First-principles data

Q: What does HSE06 give for Ag2PdO2 in Immm, orthorhombic?
A: The E_form is -0.2 eV atom⁻¹.

Task: estimate the r²SCAN+rVV10 result for GaSnO(BO3) in P1, triclinic.
Answer: E_form -2.0 eV atom⁻¹

Task: estimate the HSE06 result for BeSeO4 in I-4, tetragonal.
Answer: theoretical band gap 6.6 eV

Q: What does HSE06 give for KMgP in P4/nmm, tetragonal?
A: The volume per atom is 25 Å³/atom.